| compound | system | theory | remark | result |
|---|---|---|---|---|
| amorphous InGaZnO4 quenched at 3 K/ps | O atom (bonded to 1 In and 2 Ga at 1.82 to 2.23 Å), melt-quench model no. 4, without defects | r²SCAN with semicore states | such values missed their lab check; a learned potential made the glass | ¹⁷O quadrupolar coupling constant C_Q 5.40 MHz |
| amorphous indium gallium zinc oxide with an atomic ratio of In:Ga:Zn = 2:1:1 | O atom (bonded to 1 In, 1 Ga and 1 Zn; 2.22 Å from the defect) at an O vacancy (charge +2; the missing O was bonded to 3 In and 1 Zn; nearest metals In at 2.1 Å, In at 2.4 Å, Zn at 2.5 Å, In at 2.8 Å and Zn at 3.1 Å) | DFT (r2SCAN) | such values missed their lab check; a learned potential made the glass; includes a lasting rearrangement of the glass | ¹⁷O quadrupolar coupling constant C_Q 5.08 MHz; electric-field-gradient (EFG) asymmetry η 0.61 |
| amorphous indium gallium zinc oxide with an atomic ratio of In:Ga:Zn = 1:1:4 | O atom (bonded to 4 Zn; 3.13 Å from the defect) at an O vacancy (charge 0; the missing O was bonded to 4 Zn; nearest metals Zn at 1.5 Å, Zn at 1.8 Å, Zn at 1.9 Å, Zn at 3.2 Å and Zn at 3.3 Å) | DFT (r2SCAN) | such values missed their lab check; a learned potential made the glass | ¹⁷O quadrupolar coupling constant C_Q -2.39 MHz; electric-field-gradient (EFG) asymmetry η 0.36 |
| In-Ga-O in the amorphous phase (In:Ga at. ratio 1:5) | O atom (bonded to 1 In and 2 Ga; 2.30 Å from the defect) at an O vacancy (charge 0; the missing O was bonded to 1 In and 3 Ga; nearest metals Ga at 1.3 Å, In at 2.2 Å, Ga at 2.4 Å, Ga at 3.0 Å and In at 3.5 Å) | DFT (r2SCAN) | such values missed their lab check; a learned potential made the glass | ¹⁷O quadrupolar coupling constant C_Q 4.93 MHz; electric-field-gradient (EFG) asymmetry η 0.57 |
| amorphous indium gallium zinc oxide with an atomic ratio of In:Ga:Zn = 1:2:1 | O atom (neighbours Ga at 1.84 Å (which has 4 O), Ga at 1.89 Å (4 O), In at 2.17 Å (5 O); 2.66 Å from the defect) at an O vacancy (charge 0; the missing O was bonded to 3 Ga; nearest metals Ga at 1.6 Å, Ga at 1.6 Å, Ga at 2.4 Å, Ga at 3.2 Å and Zn at 3.4 Å) | HSE06 on r²SCAN geometries | such values missed their lab check; a learned potential made the glass | ¹⁷O quadrupolar coupling constant C_Q 6.46 MHz; electric-field-gradient (EFG) asymmetry η 0.36 |
| amorphous indium gallium zinc oxide with an atomic ratio of In:Ga:Zn = 3:1:1 | O atom (bonded to 2 In, 1 Ga and 1 Zn; 3.94 Å from the defect) at interstitial H (charge -1; as a hydroxyl; nearest metals In at 2.7 Å, In at 2.7 Å, In at 3.0 Å, In at 3.3 Å and In at 3.5 Å) | LAK on r²SCAN geometries | such values missed their lab check; a learned potential made the glass; it may ionize in a larger cell; metals trap two of the electrons, and in HSE06 such forms are almost never as stable as charge +1 | ¹⁷O quadrupolar coupling constant C_Q 2.18 MHz |
| amorphous indium gallium zinc oxide with an atomic ratio of In:Ga:Zn = 3:1:2 | O atom (bonded to 2 In and 1 Zn; 3.60 Å from the defect) at an O vacancy (charge 0; the missing O was bonded to 1 In, 1 Ga and 2 Zn; nearest metals Ga at 1.8 Å, Zn at 1.9 Å, Zn at 2.4 Å, In at 2.5 Å and In at 3.4 Å) | LAK on r²SCAN geometries | such values missed their lab check; a learned potential made the glass | ¹⁷O quadrupolar coupling constant C_Q 4.94 MHz |
| amorphous indium gallium zinc oxide with an atomic ratio of In:Ga:Zn = 5:1:3 | O atom (bonded to 4 In; 3.73 Å from the defect) at an O vacancy holding one H (charge +1; as H on metal; the missing O was bonded to 2 In, 1 Ga and 1 Zn; nearest metals In at 2.0 Å, In at 2.2 Å, Zn at 2.5 Å, Ga at 2.8 Å and Zn at 3.6 Å) | LAK on r²SCAN geometries | such values missed their lab check; a learned potential made the glass; the structure isn't a minimum in HSE06; the sign means little, as η is near 1 | ¹⁷O quadrupolar coupling constant C_Q -2.22 MHz |
| amorphous In-Ga-Zn oxide (In:Ga:Zn = 1:3:2) | O atom (bonded to 3 Ga and 1 Zn; to 2 Ga and 1 Zn without the defect; 3.16 Å from the defect) at an O vacancy holding one H (charge +1; as H on metal; the missing O was bonded to 1 In and 2 Ga; nearest metals Ga at 1.8 Å, In at 2.1 Å, Ga at 2.8 Å, Ga at 3.2 Å and Ga at 3.2 Å) | HSE06 on r²SCAN geometries | such values missed their lab check; a learned potential made the glass; the sign means little, as η is near 1 | ¹⁷O quadrupolar coupling constant C_Q -3.94 MHz |
| amorphous indium gallium zinc oxide with an atomic ratio of In:Ga:Zn = 1:4:1 | O atom (bonded to 2 In and 1 Ga at 1.85 to 2.17 Å), melt-quench model no. 1, without defects | r²SCAN with semicore states | such values missed their lab check; a learned potential made the glass | ¹⁷O quadrupolar coupling constant C_Q 5.91 MHz |
| amorphous In-Ga-Zn oxide (In:Ga:Zn = 4:2:3) | O atom (bonded to 1 In and 3 Zn; 3.05 Å from the defect) at an O vacancy holding one H (charge -1; as H on metal; the missing O was bonded to 1 In, 1 Ga and 2 Zn; nearest metals Ga at 1.7 Å, Zn at 2.1 Å, In at 2.5 Å, Zn at 2.9 Å and Zn at 3.5 Å) | DFT (r2SCAN) | such values missed their lab check; a learned potential made the glass; it may ionize in a larger cell; metals trap two of the electrons, and in HSE06 such forms are almost never as stable as charge +1 | ¹⁷O quadrupolar coupling constant C_Q 1.88 MHz; electric-field-gradient (EFG) asymmetry η 0.21 |